formula; space group; theory; result
PHF2; P212121; r²SCAN+rVV10; enthalpy of formation -1.6 eV/atom
Ra2PI; R-3m, rhombohedral; r²SCAN+rVV10; CBM effective mass 0.47 m0